At the GGA-PBEsol level, the (110) surface of In2SbBi (I-42d) (4.7 Å film) shows an ionization energy of 4.60 eV.